First-principles data

MACE-MPA-0+D3(BJ) (machine-learned potential) gives Rb2ThAu2Te4 (C2/m) a volume of 34 Å³ per atom. DFT (LDA) gives CdZn2S3 (Cc) (external pressure of 4 GPa) a volume of 20 Å³ per atom. DFT (PBEsol) gives Cu2GeO3 (Imm2) a volume of 12 Å³ per atom. HISS predicts that ordered Hg0.5Zn0.5Te (I-42d) has a volume of 31 Å³ per atom.